First-principles data

Rb2Th(AsO4)2 (P2_1/c)
functional: r²SCAN
electrons per atom (filled shells, Rb 4p): 6.0
band centre from the valence band top (filled shells, Rb 4p): -8.20 eV
electrons per atom (filled shells, Th 6d): 1.3
band centre from the valence band top (filled shells, Th 6d): -2.75 eV
electrons per atom (filled shells, Th 5f): 0.6
band centre from the valence band top (filled shells, Th 5f): -1.55 eV

Hf4GaSiC2 (P-6m2)
functional: r²SCAN
reflectance (450 nm): 44 %
reflectance (550 nm): 48 %
reflectance (633 nm): 53 %
reflectance (650 nm): 53 %

Ca2Ni4GeSi (P-3m1)
functional: r²SCAN
electrons per atom (filled shells, Si 3p): 3.5
band centre from the Fermi level (filled shells, Si 3p): -3.51 eV

Zr4Ni3As8 (P-4m2)
functional: r²SCAN
mean Bader basin volume (Zr): 13.8 Å³
mean Bader basin volume (Ni): 12.1 Å³
mean Bader basin volume (As): 20.5 Å³

Ba3Cr(BO3)3 (R-3)
functional: r²SCAN+U
Curie Weiss temperature: 5.2 K

Rb2KPaS4 (P2/m)
functional: r²SCAN+rVV10
electrons per atom (filled shells, Rb 4p): 6.0
band centre from the valence band top (filled shells, Rb 4p): -10.44 eV
electrons per atom (filled shells, K 3p): 6.0
band centre from the valence band top (filled shells, K 3p): -12.38 eV
electrons per atom (filled shells, Pa 6d): 2.7
electrons per atom (filled shells, Pa 5f): 1.7

C3H4N4 (P-1)
functional: r²SCAN
r2SCAN gap without the coupling: 2.38 eV

Ba4LaBi3O12 (Im-3m)
functional: r²SCAN
calculated band gap: 0.0 eV

Ca2RhAl (R3m)
functional: r²SCAN+rVV10
nearest neighbours (Rh–Al): 2.41 Å
nearest neighbours (Ca–Al): 3.14 Å
nearest neighbours (Ca–Rh): 3.14 Å

Ti5C4N (Immm)
functional: r²SCAN
shear modulus: 210 GPa
Young's modulus: 500 GPa
Poisson ratio: 0.19
density: 5.01 g/cm³
hydrostatic bulk modulus: 271 GPa
universal anisotropy index: 0.00

CaPaUS6 (P-31c)
functional: r²SCAN+rVV10 shifted to the HSE06 gap
refractive index at 589 nm (across c): 2.72
refractive index at 589 nm (along c): 2.43

Li3OsBr8 (C222)
functional: r²SCAN+rVV10
distance to the next valence band of its spin: 0.00 eV

SmFeB4 (Pbam)
functional: r²SCAN
mean spins with what they induce (Fe): 1.55 μB

LiCeEuSe3 (Cmcm)
functional: r²SCAN+rVV10
volume: 26 Å³ per atom

titanium niobium oxide (TiNb2O7) (Cm)
functional: r²SCAN
mean Bader charge (Ti): 2.35 e
mean Bader charge (Nb): 2.89 e
mean Bader charge (O): -1.16 e

Mg8Zn2In (Immm)
functional: r²SCAN
formation energy: -0.1 eV per atom